compound & symmetry & case & functional & e²Qq/h (¹⁴N) [MHz] & Voronoi spin population of the atom [electrons] \\
\hline
wurtzite aluminum nitride & P6$_{3}$mc & N-Y pair (N$_{\mathrm{i}}$–Y$_{\mathrm{Al}}$), charge +2, spin 1/2, about C1 symmetry, nucleus: N with 4 Al at 1.82 to 1.91 Å, 3.33 Å from the atom with the most spin & r2SCAN on HSE06 geometries & -0.42 & 0.030 \\
sinoite (disilicon dinitride oxide) & - & Co-for-Si substitution (Co$_{\mathrm{Si}}$), charge +1, spin 3, about C1 symmetry, nucleus: N with 2 Si at 1.75 to 1.76 Å and 1 Co at 1.90 Å, 1.9 Å from the atom with the most spin & r2SCAN on HSE06 geometries & 2.02 & 0.691 \\